First-principles data

Within HSE06-D3(BJ)//r²SCAN+rVV10, the reaction H* + H* → H2(g) (recombinative desorption) at neighbouring atoms of two dimers in one row (Si-H and Si-H) on Si0.75Ge0.25(001)-(2×1), H-covered (2.41 nm² surface cell) (remark: not checked against measurements; one random arrangement of the alloy) is found to have a reaction energy (to the separated products) of 2.35 eV, a reaction energy (to the adsorbed products, before desorption) of 2.27 eV and a desorption energy of the gaseous product of 0.07 eV.

Within LDA, rutile TiO2 with 1 Zr for Ti in 8 formula units ((101) film clamped to the lattice of RuO2, space group P1, the ideal rutile cell's axes, single domain at 0 K and fixed strain) (remark: the same calculation in r2SCAN+rVV10 missed its lab check; functionals disagree on whether it's polar; for one orientation of the dopants; the cell is polar, so this may be a frozen ferroelectric's response; undoped rutile TiO2 comes out much too soft) is found to have a permittivity between fields of ±1 MV/cm (normal to the film) of 235, a polarization induced by 1 MV/cm (normal to the film, in the stiffer sense) of 18.54 μC/cm² and an energy density stored at 1 MV/cm (normal to the film, in the stiffer sense) of 7.17 J/cm³.

gaseous Si(nBu)Cl2 (name: butyldichlorosilicon) was studied in PBE0-D3(BJ)//ωB97X-D3(BJ) (remark: this method's mean absolute error is over its lab check's limit), where its adiabatic electron affinity equals 2.08 eV.

Within HSE06 on r²SCAN geometries, an O atom (bonded to 1 In, 1 Ga and 1 Zn; 3.58 Å from the defect) at interstitial H (charge -1; as a hydroxyl; nearest metals Ga at 2.4 Å, Zn at 2.8 Å, In at 2.9 Å, Ga at 3.0 Å and Ga at 3.2 Å) in low-density a-InGaZnO4 model with ρ = 5.24 g·cm⁻³ (remark: such values missed their lab check; a learned potential made the glass; it may ionize in a larger cell; metals trap two of the electrons, and in HSE06 such forms are almost never as stable as charge +1; includes a lasting rearrangement of the glass) is found to have a quadrupole coupling C_Q of ¹⁷O of 5.06 MHz.

Within r²SCAN+rVV10//rev-vdW-DF2, CH3 adsorbed on Al/Sc-terminated Al3Sc(111) (remark: the same calculation in rev-vdW-DF2 missed its lab check on binding energies) is found to have a harmonic free energy of adsorption at 10 Pa (200 °C) of -0.83 eV, a harmonic free energy of adsorption at 10 Pa (300 °C) of -0.60 eV and a harmonic free energy of adsorption at 10 Pa (400 °C) of -0.36 eV.

gaseous MgH(NEtMe)⁺ (doublet, cation of: (ethylmethylamido)hydridomagnesium) was studied in ωB97X-D3(BJ), where its Hirshfeld charge on the Mg atom equals 0.69 e, its Hirshfeld charge on the lone H on the central Mg equals -0.19 e, its Hirshfeld charge on the ethylmethylamido ligand equals 0.51 e, its Hirshfeld spin population on the Mg atom equals 0.03, its Hirshfeld spin population on the lone H on the central Mg equals 0.00 and its Hirshfeld spin population on the ethylmethylamido ligand equals 0.97.

Within RPBE, NiAl (CsCl prototype), Σ3 (112)[1-10] symmetric tilt grain boundary, Al on Ni site (Γ = 1/0.80 nm⁻² (antisite atoms)) (remark: not checked against measurements) is found to have a segregation energy from a substitutional site in bulk NiAl (negative if bound) (most stable site) of -0.45 eV.

A vacancy of N in Si2N2O (Cmc21) (charge -2, spin 1/2, about C1 symmetry, nucleus: Si with 1 O at 1.63 Å and 3 N at 1.72 to 1.74 Å, 5.13 Å from the atom with the most spin) was studied in DD-PBE0 on HSE06 geometries, where its net spin on the atom (in its Voronoi cell) equals 0.010 electrons.